r²SCAN0 predicts that monoclinic GaPO4 (Cc) has a magnetic moment of 0.00 μB per atom.
r²SCAN+rVV10 gives Hf3As4P2S6 (C2/m) a magnetic moment of 0.00 μB per atom.